Simulation summary

Task: estimate the r2SCAN ΔSCF result for an In atom (neighbours O at 2.10, 2.10, 2.11, 2.18 and 2.19 Å; nearest metal Zn at 2.96 Å) in a-InGaZnO$_4$ (low density, 5.24 g/cc) (defect-free, melt-quenched sample 8) (remark: not checked against measurements; a learned potential made the glass).
Answer: In 3d chemical shift in binding energy, referenced to the average of all In sites in the defect-free film -0.36 eV